Task: estimate the DFT-HSE06 result for interstitial Ir (Ir(i)) in gallium(III) nitride (GaN) (charge 0, spin 1/2, about Cs symmetry, nucleus: Ga with 4 N at 1.91 to 1.96 Å, 4.28 Å from the atom with the most spin) (remark: the isotropic part lacks core polarization).
Answer: ⁶⁹Ga A-tensor eigenvalue of least magnitude -10.7 MHz, intermediate-magnitude principal value of the ⁶⁹Ga hyperfine tensor -11.4 MHz and largest-magnitude principal value of the ⁶⁹Ga hyperfine tensor -12.4 MHz

Q: What does DFT-HSE06 give for a C-for-O substitution neighboring an O monovacancy (C(O)–V(O)) in beta-gallia (charge -1, spin 1/2, on the O site with 3 Ga at a mean 1.91 Å and the O site with 4 Ga at a mean 2.01 Å, about Cs symmetry, nucleus: Ga with 3 O at 1.86 to 1.89 Å, with the most spin) (remark: this charge is never the stable one; the isotropic part lacks core polarization)?
A: The ⁶⁹Ga A-tensor eigenvalue of least magnitude is 3107 MHz, the intermediate-magnitude principal value of the ⁶⁹Ga hyperfine tensor is 3107 MHz and the largest-magnitude principal value of the ⁶⁹Ga hyperfine tensor is 3366 MHz.